Simulation summary

r2SCAN run on K₂SeBr₆ [Fm3̄m, No. 225] finished: effective mass of electrons = 0.36 m_e
PBE+D3 run on WZ AlAs finished: effective mass of electrons = 0.30 m_e; vs experiment: AlAs (zincblende, F-43m): electron mass 0.35 m_e (X minimum)
revPBE run on AlGaP2 [P-4m2], 2 + 2 superlattice (remark: doubtful) finished: effective mass of electrons = 0.34 m_e
LDA run on MoTeSe [R3m, No. 160] finished: effective mass of electrons = 0.53 m_e
r2SCAN run on ordered Cd₀.₅Zn₀.₅S [P4̄m2, No. 115] finished: effective mass of electrons = 0.17 m_e
PW91 run on Li₂NbBiO₆ [R3̄, No. 148], 1 + 1 superlattice finished: effective mass of electrons = 0.71 m_e
r2SCAN run on NaAgCl2 [P4/mmm], 1 + 1 superlattice finished: effective mass of electrons = 0.32 m_e
PBE run on ordered Hf₀.₅Ti₀.₅O₂ [P4̄m2, No. 115] (remark: doubtful) finished: effective mass of electrons = 1.06 m_e